Computed values

compound & symmetry & case & theory & remark & surface energy [J/m^2] \\
\hline
Mg$_2$PtCu$_3$ & R-3m, #166 & (21-31) facet & r²SCAN & - & 1.5 \\
Sr$_7$ZnAl$_{12}$O$_{24}$Se$_2$ & R3m, #160 & (01-12) facet & r²SCAN & perhaps lowered by a distortion & 1.2 \\
Zr$_2$Co$_2$Zn & Immm, #71 & (0 0 1) facet & r²SCAN & - & 2.1 \\
SrMg$_5$ & P6/mmm, #191 & (30-31) facet & r²SCAN & - & 0.7 \\
Na$_3$Os$_4$O$_{12}$ & Im-3, #204 & (2 1 1) facet & r2SCAN+rVV10 & - & 1.5 \\
HgAl$_2$O$_4$ & Fd-3m, #227 & (3 1 1) facet & r²SCAN & - & 1.1 \\
C$_6$O$_3$N$_6$ & P6$_3$/m, #176 & (10-12) facet & r2SCAN+rVV10 & - & 0.1 \\
Zr5GeSb3 & P63/mcm & (11-20) surface & r²SCAN & - & 1.4 \\
Hf$_4$CN$_3$ & R-3m, #166 & (01-18) facet & r2SCAN+rVV10 & - & 2.0 \\
monoclinic indium orthotantalate & - & (1 1 -1) facet & r²SCAN & - & 1.1 \\
chalcopyrite ZnSnP2 & I-42d & (102) surface & r2SCAN+rVV10 & - & 1.0 \\
Zr$_2$Zn$_3$Ga & Fmmm, #69 & (0 1 3) facet & r²SCAN & - & 1.8 \\
Fe$_6$AlGe & P4/mmm, #123 & (1 1 2) facet & r²SCAN & - & 2.0 \\
Zr$_2$Ti$_3$Ge$_4$ & P2$_1$/c, #14 & (1 1 0) facet & r²SCAN & - & 2.0 \\
strontium gallium tantalate & I4/m, #87 & (1 2 1) facet & r²SCAN & - & 1.3 \\
In$_{11}$Sb$_3$O$_{24}$ & P1, #1 & (1 1 1) facet & r²SCAN & - & 0.9 \\
ordered TiGe$_{0.75}$Si$_{0.25}$ & P2$_1$/m, #11 & (0 1 2) facet & r²SCAN & - & 1.5 \\
Rb2TaNiS4 & C2/c & (201) surface & r2SCAN+rVV10 & - & 0.3 \\
C14 FeBe$_2$ & P6$_3$/mmc, #194 & (11-23) facet & r²SCAN & - & 3.1 \\
CdAlAsS & R3m, #160 & (11-20) facet & r2SCAN+rVV10 & - & 0.7 \\
CaNiBN & P4/nmm, #129 & (0 0 1) facet, no spin & r²SCAN & - & 0.8 \\
Ta$_4$Nb$_7$AsO$_{28}$F$_4$ & Cmm2, #35 & (0 1 0) facet & r²SCAN & - & 0.5 \\
Pt$_2$Ge$_3$ & Pnma, #62 & (2 0 1) facet & r²SCAN & - & 1.1 \\
orthorhombic SrPbO3 & Pnma & (100) surface & r2SCAN+rVV10 & - & 1.2 \\
Mn$_{15}$Ni$_{16}$Zn & Fm-3m, #225 & (1 1 0) facet & r²SCAN & - & 2.0 \\
ordered Mg$_{0.5}$Zn$_{0.5}$SiP$_2$ & I-4, #82 & (1 0 0) facet & r2SCAN+rVV10 & - & 1.2 \\
CaTi$_2$SnO$_6$ & Pmn2$_1$, #31 & (0 1 0) facet & r²SCAN & - & 0.8 \\
ErFeIr & Imma, #74 & (1 2 1) facet & r²SCAN & - & 2.0 \\
HfPdGa$_2$ & Pnma, #62 & (0 1 0) facet & r²SCAN & - & 1.7 \\
Rb$_3$I$_2$Br & Immm, #71 & (1 0 1) facet & r2SCAN+rVV10 & - & 0.2 \\
CuNb$_8$Mo$_3$O$_{30}$(O$_2$) & P1, #1 & (0 0 1) facet & r²SCAN & may be polar & 0.5 \\
ordered CdTe$_{0.8}$S$_{0.2}$ & R3m, #160 & (11-20) facet & r2SCAN+rVV10 & - & 0.3 \\